We ran DFT (PBEsol) on the ordered AlP₀.₇₅As₀.₂₅(112̄0) surface in R3m, No. 160 (5.9 Å thick layer) and found that its ionization energy is 5.51 eV.
When the ordered Mg₀.₇₅Hg₀.₂₅S₀.₂₅Te₀.₇₅(112̄0) surface in P3m1, No. 156 (11.1 Å thick layer) is calculated with DFT (PBEsol), the electron affinity is 3.89 eV.
We ran PBE+D3 on CsPbCl₂Br perovskite in P4/mmm, No. 123 and found that its volume is 38.9 Å³/atom.
When a sheet of HfPtS4 in P2/m (3 layers) is calculated with r²SCAN+rVV10 (remark: doubtful: the cells may differ in a second way, such as a distortion that only some of them made, so their differences needn't come from the stated change), the electron affinity is 5.26 eV.
We ran MACE-MPA-0 (machine-learned potential) on the (110) surface of B2 CoFe in Pm-3m (4.0 Å film) and found that its surface energy is 2.27 J/m2.
We ran r2SCAN meta-GGA on the MgScAlO₄(112̄0) surface in R3m, No. 160 (6.5 Å thick layer) and found that its electron affinity is 1.71 eV.
We ran r2SCAN meta-GGA on Sn3ZnO4 in Cmmm and found that its formation energy is -0.89 eV/atom.
We ran rev-vdW-DF2 on an arsenic dopant on a selenium site (AsSe) in SnGe₂SeTe₂ in P3m1, No. 156 (site fraction 1/4) and found that its lattice constant a is 4.170 Å, its lattice constant c is 10.82 Å, its mean distance from the doped site to its 6 nearest neighbours is 2.811 Å and its change in volume per atom is -1.488 %.
We ran DFT (PBE) on ordered InSb₀.₅As₀.₂₅P₀.₂₅ in P4̄2m, No. 111 and found that its bulk modulus is 45 GPa.
When a slab cut parallel to the (100) plane of SrSnP (film thickness ~9 Å, plane indexed on the ordered lattice, Bi replacing the outermost Sn atoms) is calculated with DFT (PBEsol), the work function is 3.69 eV.
When an indium dopant on a germanium site (InGe) in a sheet of ordered Sn₀.₅Ge₀.₅Se₂ (x_In = 16.7%) is calculated with HSEsol (remark: doubtful: the k-mesh, or the interpolation on it, may be too coarse), the electron affinity is 6.27 eV.
We ran DFT (PBE) on the MgSiSb₂(010) surface in Pna2₁, No. 33 (4.5 Å thick layer) and found that its mean distance to the nearest neighbour is 2.588 Å, its distance between the film's outermost nuclei is 3.476 Å and its shortest distance between two atoms is 2.501 Å.
When PtNiGeSi in Pmn2₁, No. 31 is calculated with PET-OMat-S (machine-learned potential), the volume is 14.6 Å³/atom.
When the (11-20) surface of CoAuIn2Al2 in R-3m (4.2 Å film) is calculated with DFT (PBEsol), the work function is 4.16 eV.
We ran PET-OMAD-S (machine-learned potential) on TiPd₂Te₄Se₂ in P3m1, No. 156 (remark: doubtful: it includes the strain energy of another functional's geometry) and found that its formation energy is -0.44 eV/atom.
We ran r²SCAN+D3(BJ)-ATM on a neutral H interstitial in HfZr7N8 in C2/m (32-atom cell, from the pure elements) (remark: doubtful: it includes the strain energy of another functional's geometry) and found that its formation energy is 1.26 eV.
When an arsenic dopant on a sulfur site (AsS) (site 2 of 4) in ordered Hf₀.₅Zr₀.₅STe in Pm, No. 6 (x_As = 25%) is calculated with optB88-vdW, the density of states within about 0.4 eV of the Fermi level is 0.304 states/eV per atom.
We ran SevenNet-0 (machine-learned potential) on the (11-20) surface of NaBiSeTe in R3m (6.5 Å film) and found that its surface energy is 0.38 J/m2.
When ordered Sn₀.₅Si₀.₂₅Ge₀.₂₅O₂ in Immm, No. 71 is calculated with rigid-ion Morse (force field), the shear modulus (Hill average) is 129.4 GPa, the Young's modulus (Hill average) is 331.9 GPa, the highest zone-centre vibration of the computed cell is 939.5 cm⁻¹, the energy of mixing from SnGeO4 and SnSiO4 in the Cmmm structure is 7.380 meV/atom, the Poisson's ratio (Hill average) is 0.282 and the longitudinal speed of sound in a polycrystal is 8.272 km/s.
When the D022 NbPd₃(100) surface (5.8 Å thick layer) is calculated with DFT (PBEsol), the density of states within about 0.2 eV of the Fermi level is 0.983 states/eV per atom.
We ran r2SCAN meta-GGA on the AlB2-type yttrium diboride(112̄0) surface in P6/mmm, No. 191 (8.2 Å thick layer) and found that its density of states within about 0.2 eV of the Fermi level is 0.345 states/eV per atom.
When the (100) surface of Au9HgSn2 in C2 (4.4 Å film) is calculated with r2SCAN meta-GGA, the surface energy is 0.74 J/m2.
When a slab cut parallel to the (110) plane of MgPd (slab thickness of about 9 Å) is calculated with DFT-LDA (remark: doubtful), the density of states within about 0.2 eV of the Fermi level is 0.426 states/eV per atom.
When a 2D form of α-tin selenide in Pnma, No. 62 (layer count 2) is calculated with DFT-LDA, the calculated smallest direct gap is 0.988 eV. When bulk SnSe (Pnma) is measured, the smallest direct gap is 1.3 eV (bulk).
We ran r2SCAN meta-GGA on Ga₂AlAs₃ in Imm2, No. 44 and found that its volume is 22.8 Å³/atom.
When MoGeSi in Cmcm, No. 63 is calculated with MACE-MPA-0 (machine-learned potential), the shear modulus (Hill average) is 148.2 GPa and the Young's modulus (Hill average) is 352.3 GPa.
When the TaTiSi₂(112̄0) surface in R3̄m, No. 166 (3.6 Å thick layer) is calculated with DFT (PBEsol), the calculated band gap is 0.00 eV.
We ran DFT (PBEsol) on the (110) surface of Ta2ReRu in Fm-3m (6.8 Å film) (remark: doubtful: it includes the strain energy of another functional's geometry) and found that its surface energy is 2.94 J/m2.
When HfZrTi2Si8 in Cm is calculated with MACE-MPA-0 (machine-learned potential), the bulk modulus is 145 GPa.
When Bi substituting for Si (site 1 of 2) in HfZrSi2O8 in I-4m2 (1 in 6) is calculated with DFT (PBEsol), the lattice constant a is 6.614 Å, the lattice constant c is 6.135 Å, the mean distance from the doped site to its 4 nearest neighbours is 2.054 Å and the change in volume per atom is 3.411 %.
We ran PBE+D4 on the 4H-silver(0001) surface in P6₃/mmc, No. 194 (11.7 Å thick layer) (remark: doubtful: it includes the strain energy of another functional's geometry) and found that its surface energy is 1.28 J/m2. When Ag (Fm-3m) is measured, the mean surface energy is 1.086 J/m².
We ran revPBE on V₆FeNi in Pm3̄, No. 200 and found that its volume is 12.9 Å³/atom.